According to r²SCAN+rVV10//rev-vdW-DF2, the transfer of one hydrogen atom from CHCCHCC* to the surface, leaving CCCHCC*, on Al/Co-terminated CoAl(110) at an initial coverage of 14.3 Al* per nm² (0.91 nm² cell) (remark: the same calculation in rev-vdW-DF2 missed its lab check on clean surfaces' barriers; the surface itself rearranges; the slab's lower magnetic state isn't used) has an energy barrier for the surface reaction from the adsorbed initial state of 1.78 eV, a reverse activation energy relative to the separately adsorbed products of 1.38 eV and a coverage-induced shift of the transition-state energy from its clean-surface value, both relative to the gas phase of 2.31 eV.
According to r²SCAN on HSE06 geometries, Co_{Si} in zincblende Si₀.₅Ge₀.₅ (an ordered alloy, charge -2, spin 3/2, about Td symmetry, nucleus: Si with 4 Ge at 2.40 to 2.41 Å, 5.53 Å from the atom with the most spin, mean of 6 alike) has a Voronoi spin population of the atom of 0.001 electrons.
At the PBEsol on HSE06 geometries level, the (N_{O}–N_{O}) defect complex in monoclinic ZrO₂ (space group P2₁/c) (charge -1, spin 1/2, on the O site with 4 Zr at a mean 2.21 Å and the O site with 4 Zr at a mean 2.21 Å, about Ci symmetry, nucleus: O with 4 Zr at 2.15 to 2.30 Å, 2.79 Å from the atom with the most spin, mean of 2 alike) (remark: this charge is never the stable one; the sign means little, as η is near 1) shows a quadrupolar coupling constant χ of oxygen-17 of 0.66 MHz.
According to PBEsol ΔSCF on r²SCAN+rVV10 geometries, an In atom (in a molecule with no bond to the surface; bonded to 3 C) of intact adsorbed InMe3 on Ru(0001), with a full layer of H in fcc hollows (coverage 0.99 per nm²) (remark: not checked against measurements; a charge-transfer final state, so the main line may lie higher) has a work-function-corrected In 3d5/2 core-level shift relative to In bonded to 3 C in gaseous InMe3 (adsorbate-free surface Φ added) of -2.03 eV.
At the level of a mean-field microkinetic model on rev-vdW-DF2 (worse than guessing on published processes), the thermal Ni(iPr-dad)2/O₃/H₂ ALD process for Ni on Ni(111) (doses: 10 Pa for 2 s then 100 Pa for 10 s then 100 Pa for 10 s, with 5 s purges, iPr-dad: 1,4-diisopropyl-1,4-diazabutadiene) (remark: this model missed its lab check; may miss an oxide, with no Hubbard U; the model has no sink for the precursor's carbon, so any that stays limits growth; the precursor may go on decomposing, so the real window may end far lower; the film may be impure) shows a T_min of the ALD window (scan range 50–400 °C) of 225 °C.
At the HISS level, the (Al_{Si}–Cᵢ) defect complex in diamond cubic Si (net spin 0 μB at charge +1 and 1 μB at charge 0, in a metastable form at charge 0) (remark: it has rearranged away from the named sites; the same atoms are lower as another defect; such values missed their lab check) shows a lattice relaxation energy in charge state +1, starting from the relaxed structure of charge state 0 of 0.06 eV, a Huang-Rhys parameter for charge state +1, from the relaxed geometry of charge state 0 of 2.2, an effective phonon energy ħΩ in charge state +1, along the +1/0 configuration coordinate of 26 meV, a lattice relaxation energy in charge state 0, starting from the relaxed structure of charge state +1 of 0.06 eV, a Huang-Rhys parameter for charge state 0, from the relaxed geometry of charge state +1 of 2.3 and an effective phonon energy ħΩ in charge state 0, along the +1/0 configuration coordinate of 28 meV.
At the harmonic transition-state theory on RPBE//rev-vdW-DF2 level, the reaction MoO2(acac)2* → MoO2(CH3C(O)CC(CH3)O)(acac)* + H* on Mo(110) precovered with 4.6 H per nm² (1.75 nm² cell, acac: acetylacetonate) (remark: may be too fast, as any rise to the separated fragments isn't counted) shows a log10 γ (reaction probability per gas-phase collision with the surface, no blocking by the layer, 300 °C) of 0.0.
According to B3LYP-D4/C-PCM, the second transition state in the aqueous cleavage of the Si-C bond of Si(OH)2F-CH3 (a cluster model of a low-k organosilicate) by HF with H3O⁺ (3 further explicit waters, etchant at 1 mol/L, its parts already together, associative path; at this point: Si-C breaks and H transfer) has a Si–C(leaving group) distance of 2.030 Å and an imaginary frequency magnitude of 1208 cm^-1.